Q: What does r2SCAN meta-GGA give for V segregant at the coincidence interface between Mo(110) and β-Si3N4(0001) (substitutional solute on the Mo sublattice at 1.0 Å from the interfacial plane, 1.05 nm² per solute, 15:2 supercell matching, rotation 19.5°, in-plane strain in Si3N4 of 3.6% and 1.5%) (remark: not checked against measurements; an idealized interface, with no sites tried inside the Si3N4)?
A: The E_seg relative to a substitutional site in bulk Mo (negative if bound) is -0.11 eV.

Task: estimate the LAK on r²SCAN geometries result for an O atom (bonded to 1 In and 3 Zn at 1.93 to 2.26 Å) in amorphous oxide of In and Zn in the atomic ratio 1:5 (sample 4, generated by quenching, no defect introduced) (remark: such values missed their lab check; a learned potential made the glass).
Answer: ¹⁷O quadrupole coupling constant (C_Q) -1.19 MHz

Task: estimate the DFT (PBEsol) result for the band of the C-C stretch of CH3 bonded to C (mixed with the N-C stretch of CH3 bonded to N; the higher in wavenumber of 2 such; one mode per cell) at the reacting site before the step O-H* + O-Hf(NEtMe)3* → (O)2Hf(NEtMe)2* + HNEtMe (earlier: Hf(NEtMe)4 binds at O-H and loses NEtMe as HNEtMe) on amorphous SiO2 with 4.1 OH/nm² (1.5 nm² supercell) (remark: not checked against measurements; one small patch, and a learned potential made the glass; rough, from few k-points).
Answer: in-plane IR intensity per cell (x + y) 12 km/mol

Task: estimate the r²SCAN+rVV10 result for a surface N atom (bonded to 2 Si, and to Mg of the adsorbate; 0.3 Å below the adsorbate-free surface's top heavy atom; one of 2 alike) beside reacted MgCp2 (split into C5H5Mg (on N and Si) and C5H5 (on Si)) on beta-Si3N4 (0001) (clean surface) (θ = 0.67 nm⁻²) (remark: the surface is metastable, as it has a lower form; other products may be lower).
Answer: minimum N–Si bond length 1.67 Å, maximum N–Si bond length 1.69 Å and r(N_surf–Mg_ads) 2.06 Å

Task: estimate the r²SCAN+rVV10 on r²SCAN geometries result for one impact of a neutral 15 eV Ar atom on amorphous Al2O3 (bare surface) (incident along the normal, aimed at a point 0.1 Å from the highest Al atom, on a line that passes 0.10 Å from Al 0.5 Å below the top and 1.69 Å from O at the top, slab at 0 K, at the moment of the greatest force on the projectile) (remark: not checked against measurements; one trajectory, not a mean; a learned potential made the glass).
Answer: PE vs. resting slab + distant projectile 8.30 eV

Q: What does HSE06 on r²SCAN geometries give for a Ga atom (bonded to 4 O; 3.13 Å from the defect) at an O vacancy holding one H (charge +1; as H on metal; the missing O was bonded to 2 Ga and 1 Zn; nearest metals Ga at 1.8 Å, Zn at 2.0 Å, Ga at 3.1 Å, Ga at 3.5 Å and Zn at 3.6 Å) in amorphous oxide of Ga and Zn in the atomic ratio 1:1 (remark: such values missed their lab check; a learned potential made the glass; the sign means little, as η is near 1)?
A: The gallium-71 quadrupolar coupling C_Q is -17.6 MHz.

Q: What does BEEF-vdW on rev-vdW-DF2 geometries give for an ordered monolayer of the carboxylic acid C8H8O2 (R-COOH → RCOO* + ½ H2, R = benzyl) on bare Cu(111) (4.55 molecules per nm², 2 per cell) (remark: not checked against measurements)?
A: The per-molecule reaction energy ΔE_r (from the uncoated surface and gaseous reactant, ΔE_r < 0 favorable) is -0.61 eV and the WF of the uncoated surface is 4.99 eV.

Task: estimate the r2SCAN meta-GGA result for one Ar atom captured by the Au monovacancy in intermetallic AuAl2 (#225) (Ar adjacent to 8 Al) (remark: rough, from a coarse k-mesh).
Answer: defect relaxation volume 19.2 Å³

Q: What does r2SCAN meta-GGA give for F at an interstitial site in CoSi2 (cobalt silicide) (#225) (energetically preferred site: F bonded to 2 Si, host Co pushed off lattice sites)?
A: The closest F-Si contact is 1.87 Å and the distance from F to the nearest ideal Co lattice site (vacant) is 0.92 Å.

Q: What does r2SCAN meta-GGA give for InGaZnO4 (R3m) with Ta on 4% of the Ga sites (4.9×10²⁰ cm⁻³) (crystal with Ga and Zn in separate layers, periodic array of neutral dopants, at the undoped r2SCAN lattice, no spin-orbit coupling) (remark: not checked against measurements)?
A: The dopant scattering strength for electrons 0.80 eV from the band edge at scattering vector 0.50 Å⁻¹, as rms matrix element times cell volume is 25 eV Å³.

Q: What does r²SCAN ΔSCF on HSE06 geometries give for an O atom (bonded to 1 W at 1.81 Å and 1 Zn at 1.98 Å with an angle of 145°; bonded to the added W; 1.4 Å into the amorphous InGaZn4O7 from the interface) at W on Zn's site with added H (charge +5; 1.9 Å into the amorphous InGaZn4O7 from the interface) in a stack of amorphous Al2O3 on amorphous InGaZn4O7 (remark: atoms' shifts narrowly missed their lab check; one small model of the interface; includes a wider rearrangement of the stack; an unsure alignment)?
A: The O 1s core-level shift relative to the same atom in the defect-free structure is 1.59 eV.

Q: What does HSE06 hybrid DFT give for oxygen vacancy near the a-Al2O3/a-InGa3Zn2O8 interface (depth in a-Al2O3 = 0.7 Å, relative to interface 1) (remark: one site in one model; one charge is only metastable; this method missed its lab check)?
A: The E(+1/0) − E_V, with E_V of amorphous InGa3Zn2O8 is 3.11 eV.